Calculated properties

## zinc-blende SiGe in F-43m, Ag on Si's site, an ordered alloy, charge -2, spin 1/2, about C1 symmetry, nucleus: Ag with 4 Ge at 2.44 to 2.49 Å, part of the defect, 2.49 Å from the atom with the most spin
HSE06 results
remark: transition-metal guests' couplings missed their lab check; the orbital term is left out, and may be large
b(¹⁰⁷Ag) (A∥ = a + 2b): -14.9 MHz